First-principles data

crystal, symmetry, case, theory, remark, result
diamond cubic Si, -, "(Se_{Si} + H_{i}) complex, charge 0, spin 1/2, about C3v symmetry, nucleus: Si with 4 Si at 2.35 to 2.36 Å, 3.86 Å from the atom with the most spin, mean of 3 alike", PBEsol on HSE06 geometries, the cell is far too small for this state, Voronoi atomic spin population ρ 0.009 electrons
Ti diffusion in bulk fcc Rh, -, -, RPBE, the same calculation in r2SCAN missed its lab check, overall diffusion activation energy (migration plus any defect formation) 3.46 eV
amorphous In-Zn oxide (In:Zn = 2:1), -, "O atom (of a hydroxyl; neighbours Zn at 2.02 Å (which has 4 O), Zn at 2.09 Å (4 O), In at 2.33 Å (6 O); H at 0.967 Å; 0.97 Å from the defect) at interstitial H (charge +1; as a hydroxyl; nearest metals Zn at 2.4 Å, Zn at 2.5 Å, Zn at 2.5 Å, In at 2.8 Å and Zn at 2.9 Å)", r2SCAN ΔSCF, "a learned potential made the glass; without the cell's charged background, about 0.2 eV higher per unit of positive charge", ΔBE(O 1s) relative to the O mean in the defect-free film 2.02 eV
"Ru(0001), with a quarter layer of O in hcp hollows (2×2)", -, "F atom (bonded to C, and to Ru of the surface) of intact adsorbed CH3F, coverage 0.99 per nm²", r2SCAN ΔSCF on r2SCAN+rVV10 geometries, "its lab check passed, but had no case like this", "F 1s binding energy (referenced to the Fermi level, calibrated to one measured line) 686.54 eV"
a-In-Ga-O (cation ratio In:Ga = 1:5), -, "O atom (neighbours Ga at 1.85 Å (which has 4 O), Ga at 1.91 Å (4 O), Ga at 1.96 Å (4 O); 2.23 Å from the defect) at an O vacancy (charge +2; the missing O was bonded to 3 Ga; nearest metals Ga at 1.8 Å, Ga at 2.3 Å, Ga at 2.4 Å, Ga at 2.5 Å and In at 3.5 Å)", LAK on r2SCAN geometries, such values missed their lab check; a learned potential made the glass, electric quadrupole coupling constant C_Q of the O-17 nucleus 5.77 MHz; quadrupolar asymmetry parameter η_Q 0.45
a-Ga-Zn-O (cation ratio Ga:Zn = 1:5), -, "Zn atom (bonded to 4 O; 2.52 Å from the defect) at interstitial H (charge -1; as a hydroxyl; nearest metals Zn at 2.5 Å, Zn at 2.6 Å, Zn at 2.7 Å, Zn at 2.8 Å and Zn at 2.9 Å)", r²SCAN, "such values missed their lab check; a learned potential made the glass; metals trap two of the electrons, and in HSE06 such forms are almost never as stable as charge +1; includes a lasting rearrangement of the glass", ⁶⁷Zn quadrupole coupling constant (C_Q) 28.9 MHz; quadrupolar asymmetry parameter η_Q 0.69
substitutional W at the Ti site 0.8 Å below the Si/Ti-terminated TiSi(210) surface, -, axes b < c < a, r2SCAN+rVV10 on rescaled rev-vdW-DF2 geometries, the same calculation in rev-vdW-DF2 missed its lab check on pure metals, formation energy of substitutional W on the Ti site (referenced to the elemental solids) 1.24 eV; E_segr from a like site at 5.1 Å depth to this site (negative if exothermic) -0.21 eV
AgCl(100), -, "reaction Ag* + pyridine(g) → Ag(py)* (py = pyridine) at a top Ag atom (originally bonded to 4 Cl), 1.81 nm² cell", RPBE//r2SCAN+rVV10, "not checked against measurements; the whole slab distorted, so it may not be the real surface", ligand-uptake reaction energy 0.02 eV
Si2CN4, Aea2, Ir_{C}, DD-RSH-CAM, the carriers may be the host's own; a charge may not be stable, max. stable charge state q 2 e; lowest stable charge state -4 e
bare Co(0001), -, "O atom (bonded to C, and to 2 Co of the surface) of intact adsorbed EtCOOH, coverage 1.19 per nm²", r2SCAN ΔSCF on r2SCAN+rVV10 geometries, "its lab check passed, but had no case like this", "O 1s binding energy (referenced to the Fermi level, calibrated to one measured line) 532.63 eV"
Ir(C2H4)2(acac) adsorbed on the (211) facet of iridium precovered with 7.7 O per square nanometre, -, "1.82 nm² cell, acac: acetylacetonate", r2SCAN+rVV10//rev-vdW-DF2, the same calculation in rev-vdW-DF2 missed its lab check on clean surfaces; it may split as it lands, change in adsorption energy relative to the clean surface (positive = weaker binding) 1.19 eV
a-In-Ga-O (cation ratio In:Ga = 2:1), -, "O atom (bonded to 4 In; 2.58 Å from the defect) at an O vacancy (charge 0; the missing O was bonded to 2 In and 1 Ga; nearest metals In at 1.7 Å, Ga at 1.9 Å, In at 2.4 Å, In at 3.4 Å and In at 3.4 Å)", r²SCAN, "such values missed their lab check; a learned potential made the glass; it may ionize in a larger cell; the sign means little, as η is near 1", electric quadrupole coupling constant C_Q of the O-17 nucleus 2.41 MHz; quadrupolar asymmetry parameter η_Q 0.91
TiO2, P4_2/mnm, "rutile-type structure, in tension along [001], other stresses relaxed", r²SCAN, past the first instability in r2SCAN, elastic strain energy per atom under a tensile strain of 30% 601.6 meV atom⁻¹; elastic strain energy per atom under a tensile strain of 32.5% 673.7 meV atom⁻¹; elastic strain energy per atom under a tensile strain of 35% 746.0 meV atom⁻¹; elastic strain energy per atom under a tensile strain of 37.5% 818.1 meV atom⁻¹; elastic strain energy per atom under a tensile strain of 40% 889.6 meV atom⁻¹; elastic strain energy per atom under a tensile strain of 42.5% 960.3 meV atom⁻¹
hexagonal La2O3, P-3m1, "Zr on La's site next to interstitial H, charge 0, C1 but nearly Cs symmetry, local vibrational mode: the 3rd highest of 5", RPBE at r2SCAN's lattice, the structure may be metastable in r2SCAN, "harmonic vibrational frequency (70-site supercell, single k-point) 781 cm-1"
low-cristobalite SiO2 (101) facet terminated by single silanols at 4.9/nm², -, "O atom (in C9H22O4V; bonded to C and V; one of 3 alike) of the adsorbed product of the step O-H* + VO(OiPr)3 → O-V(OH)(OiPr)3*, coverage 0.61 per nm²", r2SCAN on r2SCAN+rVV10 geometries, the product may have lower forms, "net Bader charge of the oxygen atom in the ground state -0.99 e; Bader charge on O in the core-hole state, including the charge of the hole -0.64 e; change in adsorbate Bader electron population from the ground state to the core-hole state (overestimates electron transfer) 0.16; initial-state O 1s CLS range over like atoms (max − min) 0.18 eV"
excess La atom in non-crystalline Y2O3, -, "charge +3, Fermi level at mid-gap, mean over cells' lowest sites", PBEsol on r2SCAN geometries, not checked against measurements; a learned potential made the glass; the glass settled further in some cells, solution energy with respect to elemental bulk La -5.25 eV; solution energy relative to a free La atom -9.99 eV
O_i near the SiO2/Al0.25Ga0.75N interfaces (polar faces of Al0.25Ga0.75N), -, "5.7 Å into the amorphous SiO2 from interface 2, the N face, (000-1), of Al0.25Ga0.75N against SiO2, bonded to 1 O + 1 Si at charge +1, bonded to 1 Ga + 1 Si at charge -2", TASK, one site in one model; includes a wider rearrangement of the stack; the defect moves or rebonds away from this site; not converged with the cell's size; its depth differs with its charge; the same calculation in HSE06 missed its lab check, "E_t − E_v (0/-2), Al0.25Ga0.75N 1.77 eV"
"hydroxylated monoclinic HfO2(-111), with 2.3 terminal OH and 2.3 bridging OH per nm²", -, "band of the Hf-O stretch of OH bonded to Hf (one mode per cell) at the reacting site before the step O-H* + SiH3(NSi2H6) → O-SiH3* + disilazane, 1.3 nm² cell", PBEsol, -, average length of the bonds undergoing the stretching vibration 2.049 angstrom
the reaction Ni(Me-amd)2(g) → Ni(s) + CH3NC(CH3)NCH2(g) + CH3CHNCH3(g) + HCN(g) + H2(g), -, "Me-amd: N,N'-dimethylacetamidinate", r2SCAN+rVV10//rev-vdW-DF2, "this method missed its lab check, putting depositions too far uphill", "ΔE_rxn (electronic) 2.72 eV; Gibbs reaction energy at 200 °C, all gases at 1 bar each 0.20 eV; Gibbs reaction energy at 300 °C, all gases at 1 bar each -0.25 eV; Gibbs reaction energy at 400 °C, all gases at 1 bar each -0.69 eV"
bixbyite In2O3, -, "(Zn_{In} + Zn_{In}) complex, charge -1, spin 1/2, on the In site with 6 O at a mean 2.18 Å and the In site with 6 O at a mean 2.19 Å, about C1 symmetry, nucleus: Zn with 5 O at 2.05 to 2.16 Å, part of the defect, 2.58 Å from the atom with the most spin", HSE06, this charge is never the stable one; the isotropic part lacks core polarization, ⁶⁷Zn HFC tensor eigenvalue of least magnitude -11.9 MHz; ⁶⁷Zn HFC tensor eigenvalue of intermediate magnitude -15.4 MHz; largest-magnitude principal value of the ⁶⁷Zn hyperfine tensor -15.9 MHz
MgZn3Se4, P-43m, "Ti_{Mg}, an ordered alloy", HSE06, less sure for a partly filled d or f shell; the host's gap may be too narrow; this method missed its lab check, double donor level (+2/+1) above E_v 0.48 eV; double donor level (+2/+1) below E_c 2.16 eV; donor level (+1/0) above E_v 1.56 eV; donor level (+1/0) below E_c 1.08 eV
gaseous FeF(CO), -, name: carbonylfluoroiron, binary-encounter-Bethe (BEB) theory on G0W0 levels//ωB97X-D3(BJ), not checked against measurements, electron collisional ionisation rate coefficient in a Maxwellian plasma with kT_e = 2 eV 1.9e-16 m³/s; electron collisional ionisation rate coefficient in a Maxwellian plasma with kT_e = 3 eV 1.4e-15 m³/s; electron collisional ionisation rate coefficient in a Maxwellian plasma with kT_e = 5 eV 8.8e-15 m³/s; electron collisional ionisation rate coefficient in a Maxwellian plasma with kT_e = 10 eV 4.8e-14 m³/s
β-Si3N4, -, "Bi_{Si}, charge 0, spin 1/2, about Cs symmetry, nucleus: N with 2 Si at 1.68 to 1.69 Å and 1 Bi at 2.09 Å, 3.48 Å from the atom with the most spin", DD-PBE0 on HSE06 geometries, this charge is never the stable one, ¹⁴N isotropic hyperfine coupling constant 38.5 MHz; axial part b of the ¹⁴N hyperfine interaction (A∥ = a_iso + 2b) 8.19 MHz; C_Q(¹⁴N) -2.64 MHz; Voronoi atomic spin population ρ 0.145 electrons
AlN(10-10) surface with each top-layer Al capped by one NH2 and each top-layer N by one H, -, "band of the antisymmetric N-H stretch of NH2 bonded to Hf (2 modes per cell) at the reacting site after the step N-H* + N-Hf(NH2)3* → (N)2Hf(NH2)2* + NH3 (earlier: HfCl4 binds at N-H and loses Cl as HCl, then NH3 replaces the grafted group's Cl with NH2, releasing HCl (three times)), 0.9 nm² cell", r2SCAN+rVV10, not checked against measurements; the product may have lower forms, surface-normal component of the infrared intensity per cell 5.0 km/mol
a shorted capacitor of wurtzite AlN (0001) between Nb(111) electrodes, -, "8 cation planes thick, bcc Nb strained to fit the film, abrupt single-domain model, planes counted from the interface that the polarization points away from", r2SCAN+rVV10, not checked against measurements; an electrode reconstructed, "layer-projected DOS at the Fermi energy, cation layer 7 0.0033 per eV per cation; layer-projected DOS at the Fermi energy, cation layer 8 0.019 per eV per cation"
m-ZrO2, -, "(La_{Zr} + N_{O}) complex, charge -1, spin 1/2, on the O site with 4 Zr at a mean 2.21 Å, about C1 symmetry, nucleus: Zr with 6 O at 2.05 to 2.36 Å and 1 N at 2.19 Å, 2.19 Å from the atom with the most spin", HSE06, this charge is never the stable one; the isotropic part is numerically unsure by about 3 MHz; the isotropic part lacks core polarization, isotropic component of the ⁹¹Zr hyperfine tensor 10.8 MHz
wurtzite GaN, P63mc, "Li on Ga's site next to O on N's site, charge 0, spin 1/2, about Cs symmetry, nucleus: Ga with 4 N at 1.94 to 1.95 Å, 4.38 Å from the atom with the most spin, mean of 2 alike", HSE06, -, ⁶⁹Ga quadrupole coupling constant 1.60 MHz; electric field gradient asymmetry parameter 0.73; Voronoi atomic spin population ρ 0.001 electrons; atomic d spin population ρ_d (PAW sphere) 0.001 electrons
the second transition state in the aqueous cleavage of the Si-Cl bond of Si(SiH3)3-Cl (a cluster model of silicon after a halogen's etch) by water, -, "2 further explicit waters, in pure water, associative path; at this point: Si-Cl breaks and H transfer", B3LYP-D4/C-PCM, -, d(Si–Cl) for the bond to the leaving group 2.742 angstrom; magnitude of the unstable-mode frequency 412 cm-1
decomposition of adsorbed SiI3N(C(CH3)(NCH3))(CH3) to adsorbed SiI2N(C(CH3)(NCH3))(CH3) and adsorbed I over the Co/Si-terminated (110) surface of CoSi2, -, -, rev-vdW-DF2, "this method missed its lab check; a lower, chelated state may have been missed; the saddle has no imaginary mode on a rigid slab; DFT didn't follow the whole path", activation barrier relative to the adsorbed reactant 0.01 eV
beta-Ga2O3, -, "(Ca_{Ga} + F_{O}) complex, charge +1, spin 1/2, on the O site with 3 Ga at a mean 1.91 Å and the Ga site with 6 O at a mean 2.00 Å, about C1 symmetry, nucleus: F with 2 Ga at 1.90 to 2.18 Å and 1 Ca at 2.24 Å, part of the defect, 3.58 Å from the atom with the most spin", HSE06, -, Voronoi atomic spin population ρ 0.000 electrons
SiMe3Cl adsorbed on bare rutile GeO2(110), -, "coverage 0.93 per nm², intact", r2SCAN+rVV10, "at best metastable, as a reacted form is lower in r2SCAN+rVV10", "shortest interfacial Cl-Ge bond, adsorbate Cl to substrate Ge 2.65 angstrom; maximum adsorption-induced Si–Cl bond length change 0.061 angstrom; maximum adsorption-induced Si–C bond length change -0.013 angstrom"
TaN, P-62m, "La migration by the vacancy mechanism, on Ta's site, paired with a vacancy of Ta", optB86b-vdW on r2SCAN geometries, the same calculation in r2SCAN missed its lab check; may not be converged with the cell's size; a structure wasn't relaxed in its final electronic state, diffusion activation energy at constant vacancy concentration 4.75 eV